Simulation summary

gaseous CrO2H(NMe2)⁺, doublet, rearranged, cation of: (dimethylamido)hydridodioxochromium / ωB97X-D3(BJ) / shortest Cr-O distance: 1.518 Å / shortest Cr-H distance: 2.540 Å / Cr-N distance: 1.889 Å